Q: What does optB88-vdW give for ordered BaNCSI0.5Cl0.5 (space group #6)?
A: The ΔE_mix vs. P21/m BaNCSCl and P21/m BaNCSI is 21.72 meV atom⁻¹.